{"formula": "aqueous conversion of [Fe(NH2OH)(H2O)5]²⁺ (octahedral, quintet, ligand bound by 1 O on N, protonated at amine N) to [Fe(NH2OH)(H2O)4]²⁺ (trigonal bipyramidal, quintet, ligand bound by 1 O on N, protonated at amine N)", "case": "balanced by liquid water; ligand, in any protonation state: hydroxylamine", "xc": "r²SCAN-D4/SMD//B3LYP-D4 with no outer waters", "remark": "not checked against measurements", "standard Gibbs energy change at 25 °C [kJ/mol]": 11.8}
{"formula": "aqueous conversion of [TiO(H2O)5]²⁺ (octahedral, singlet) to [Ti(OH)2(H2O)4]²⁺ (octahedral, singlet)", "case": "mass-balanced with liquid-phase water", "xc": "ωB97M-V/SMD//B3LYP-D4 with no outer waters", "remark": "not checked against measurements", "standard Gibbs energy change at 25 °C [kJ/mol]": 10.5}
{"formula": "aqueous conversion of [ZnCl(OH)(H2O)2] (distorted tetrahedral, singlet) to [ZnCl(OH)(H2O)3] (trigonal bipyramidal, singlet)", "case": "mass-balanced with liquid-phase water", "xc": "LC-ωPBE-D3(BJ)/SMD//B3LYP-D4 with no outer waters", "remark": "not checked against measurements", "standard Gibbs energy change at 25 °C [kJ/mol]": 17.7}
{"formula": "aqueous conversion of [Pb(C2H2N3)(H2O)3]⁺ (distorted seesaw, singlet, ligand bound by 1 ring N) to [Pb(C2H2N3)(H2O)4]⁺ (square pyramidal, singlet, ligand bound by 1 ring N)", "case": "balanced by liquid water; ligand, in any protonation state: 1,2,4-triazole", "xc": "PBE0-D3(BJ)/SMD//B3LYP-D4 with no outer waters", "remark": "not checked against measurements", "standard Gibbs energy change at 25 °C [kJ/mol]": 4.7}
{"formula": "aqueous conversion of [Sb(C5H7O2)(OH)2] (seesaw, singlet, ligand bound by 2 carbonyl O) to [Sb(C5H8O2)(OH)3] (seesaw, singlet, ligand bound by 1 carbonyl O, protonated at carbonyl O)", "case": "balanced by liquid water; ligand, in any protonation state: acetylacetonate", "xc": "ωB97M-V/SMD//B3LYP-D4 with no outer waters", "remark": "not checked against measurements", "standard Gibbs energy change at 25 °C [kJ/mol]": 15.0}
{"formula": "aqueous conversion of [Hg(C5H7O2)(H2O)]⁺ (linear, singlet, ligand bound by 1 C) to [Hg(C5H7O2)(H2O)3]⁺ (seesaw, singlet, ligand bound by 1 C)", "case": "balanced by liquid water; ligand, in any protonation state: acetylacetonate", "xc": "r²SCAN-D4/SMD//B3LYP-D4 with no outer waters", "remark": "not checked against measurements", "standard Gibbs energy change at 25 °C [kJ/mol]": -1.3}
{"formula": "reaction [Mg(OH)2(H2O)4] (distorted octahedral, S = 0) → [Mg(OH)2(H2O)3] (trigonal bipyramidal, S = 0) in water", "case": "mass-balanced with liquid-phase water", "xc": "ωB97M-V/SMD//B3LYP-D4 with no outer waters", "remark": "not checked against measurements", "standard Gibbs energy change at 25 °C [kJ/mol]": -15.1}
{"formula": "aqueous conversion of [FeCl(OH)(H2O)4]⁺ (octahedral, sextet) to [FeCl(OH)(H2O)3]⁺ (trigonal bipyramidal, sextet)", "case": "mass-balanced with liquid-phase water", "xc": "PBE0-D3(BJ)/SMD//B3LYP-D4 with no outer waters", "remark": "not checked against measurements", "standard Gibbs energy change at 25 °C [kJ/mol]": 8.5}
{"formula": "aqueous conversion of [TiCl(H2O)5]³⁺ (octahedral, singlet) to [TiCl(H2O)7]³⁺ (square antiprismatic, singlet)", "case": "mass-balanced with liquid-phase water", "xc": "PBE0-D3(BJ)/SMD//B3LYP-D4 with no outer waters", "remark": "not checked against measurements", "standard Gibbs energy change at 25 °C [kJ/mol]": 39.4}
{"formula": "aqueous conversion of [Cu(C3H5O3)(H2O)4]⁺ (octahedral, doublet, ligand bound by 1 alcohol OH and 1 carboxyl O, protonated at coordinated alcohol O) to [Cu(C3H5O3)(H2O)2]⁺ (square planar, doublet, ligand bound by 1 alcohol OH and 1 carboxyl O, protonated at coordinated alcohol O)", "case": "balanced by liquid water; ligand, in any protonation state: L-lactate", "xc": "r²SCAN-D4/SMD//B3LYP-D4 with no outer waters", "remark": "not checked against measurements", "standard Gibbs energy change at 25 °C [kJ/mol]": 9.0}
{"formula": "aqueous conversion of [YF2(H2O)6]⁺ (dodecahedral, singlet) to [YF2(H2O)7]⁺ (capped square antiprismatic, singlet)", "case": "mass-balanced with liquid-phase water", "xc": "PBE0-D3(BJ)/SMD//B3LYP-D4 with no outer waters", "remark": "not checked against measurements", "standard Gibbs energy change at 25 °C [kJ/mol]": 24.5}
{"formula": "aqueous conversion of [Cu(C6H4O2)2]²⁻ (square planar, doublet, ligand bound by 4 phenolic O) to [Cu(C6H4O2)(C6H5O2)(OH)]²⁻ (square planar, doublet, ligand bound by 3 phenolic O, protonated at phenolic O)", "case": "balanced by liquid water; ligand, in any protonation state: catecholate", "xc": "ωB97M-V/SMD//B3LYP-D4 with no outer waters", "remark": "not checked against measurements", "standard Gibbs energy change at 25 °C [kJ/mol]": 36.9}
{"formula": "aqueous conversion of [Cu(CH3O3S)(H2O)5]⁺ (octahedral, doublet, ligand bound by 1 sulfuryl O) to [Cu(CH3O3S)(H2O)4]⁺ (square pyramidal, doublet, ligand bound by 1 sulfuryl O)", "case": "balanced by liquid water; ligand, in any protonation state: methanesulfonate", "xc": "ωB97M-V/SMD//B3LYP-D4 with no outer waters", "remark": "not checked against measurements", "standard Gibbs energy change at 25 °C [kJ/mol]": 4.4}
{"formula": "aqueous conversion of [YF4(OH)(H2O)2]²⁻ (pentagonal bipyramidal, singlet) to [YF4(OH)(H2O)]²⁻ (octahedral, singlet)", "case": "mass-balanced with liquid-phase water", "xc": "r²SCAN-D4/SMD//B3LYP-D4 with no outer waters", "remark": "not checked against measurements", "standard Gibbs energy change at 25 °C [kJ/mol]": -8.9}
{"formula": "aqueous conversion of [Co(CH3S)(H2O)5]⁺ (octahedral, quartet, ligand bound by 1 thiol S) to [Co(CH3S)(H2O)3]⁺ (tetrahedral, quartet, ligand bound by 1 thiol S)", "case": "balanced by liquid water; ligand, in any protonation state: methanethiolate", "xc": "PBE0-D3(BJ)/SMD//B3LYP-D4 with no outer waters", "remark": "not checked against measurements", "standard Gibbs energy change at 25 °C [kJ/mol]": 0.8}
{"formula": "the aqueous conversion of [Ti(H2PO2)(OH)3(H2O)2] (distorted octahedral, singlet, ligand bound by 1 O) to [TiO(H2PO2)(OH)(H2O)2] (trigonal bipyramidal, singlet, ligand bound by 1 O)", "case": "balanced by liquid water; ligand, in any protonation state: hypophosphite", "xc": "ωB97M-V/SMD//B3LYP-D4 with no outer waters", "remark": "not checked against measurements", "standard Gibbs energy change at 25 °C [kJ/mol]": 9.1}
{"formula": "aqueous conversion of [YCl2(OH)(H2O)4] (pentagonal bipyramidal, singlet) to [YCl2(OH)(H2O)5] (dodecahedral, singlet)", "case": "mass-balanced with liquid-phase water", "xc": "ωB97M-V/SMD//B3LYP-D4 with no outer waters", "remark": "not checked against measurements", "standard Gibbs energy change at 25 °C [kJ/mol]": 4.3}
{"formula": "aqueous conversion of [Co(C3H6NO2)(H2O)4]⁺ (octahedral, quartet, ligand bound by 1 amine N and 1 carboxyl O) to [Co(C3H7NO2)(OH)(H2O)4]⁺ (octahedral, quartet, ligand bound by 1 carboxyl O, protonated at amine N)", "case": "balanced by liquid water; ligand, in any protonation state: β-alaninate", "xc": "r²SCAN-D4/SMD//B3LYP-D4 with no outer waters", "remark": "not checked against measurements", "standard Gibbs energy change at 25 °C [kJ/mol]": 17.7}
{"formula": "aqueous conversion of [Fe(NH3)3(OH)(H2O)2]²⁺ (octahedral, sextet) to [Fe(NH3)3(OH)(H2O)]²⁺ (trigonal bipyramidal, sextet)", "case": "mass-balanced with liquid-phase water", "xc": "LC-ωPBE-D3(BJ)/SMD//B3LYP-D4 with no outer waters", "remark": "not checked against measurements", "standard Gibbs energy change at 25 °C [kJ/mol]": 8.5}
{"formula": "aqueous conversion of [PbF3]⁻ (trigonal pyramidal, singlet) to [PbF3(H2O)2]⁻ (square pyramidal, singlet)", "case": "mass-balanced with liquid-phase water", "xc": "ωB97M-V/SMD//B3LYP-D4 with 12 explicit outer waters and a learned potential's vibrations", "remark": "not checked against measurements; unsure by about 10 kJ/mol", "standard Gibbs energy change at 25 °C [kJ/mol]": 24.0}
{"formula": "aqueous conversion of [Ca(SO4)(H2O)5] (distorted pentagonal bipyramidal, singlet, ligand bound by 2 sulfuryl O) to [Ca(SO4)(H2O)6] (capped trigonal prismatic, singlet, ligand bound by 1 sulfuryl O)", "case": "balanced by liquid water; ligand, in any protonation state: sulfate", "xc": "PBE0-D3(BJ)/SMD//B3LYP-D4 with no outer waters", "remark": "not checked against measurements", "standard Gibbs energy change at 25 °C [kJ/mol]": 6.2}
{"formula": "aqueous conversion of [In(C3H4N2)2(H2O)4]³⁺ (octahedral, singlet, ligand bound by 2 ring N, protonated at ring N ×2) to [In(C3H4N2)2(H2O)5]³⁺ (pentagonal bipyramidal, singlet, ligand bound by 2 ring N, protonated at ring N ×2)", "case": "balanced by liquid water; ligand, in any protonation state: imidazole", "xc": "r²SCAN-D4/SMD//B3LYP-D4 with no outer waters", "remark": "not checked against measurements", "standard Gibbs energy change at 25 °C [kJ/mol]": 7.4}
{"formula": "the aqueous conversion of [InCl3(H2O)3] (distorted octahedral, singlet) to [InCl3(H2O)2] (trigonal bipyramidal, singlet)", "case": "balanced by liquid water", "xc": "ωB97M-V/SMD//B3LYP-D4 with no outer waters", "remark": "not checked against measurements", "standard Gibbs energy change at 25 °C [kJ/mol]": 3.7}
{"formula": "aqueous conversion of [TeO(C2H4NO2)(OH)4]⁻ (octahedral, singlet, ligand bound by 1 amine N) to [TeO2(C2H4NO2)(OH)2]⁻ (octahedral, singlet, ligand bound by 1 amine N and 1 carboxyl O)", "case": "balanced by liquid water; ligand, in any protonation state: glycinate", "xc": "PBE0-D3(BJ)/SMD//B3LYP-D4 with no outer waters", "remark": "not checked against measurements", "standard Gibbs energy change at 25 °C [kJ/mol]": 8.3}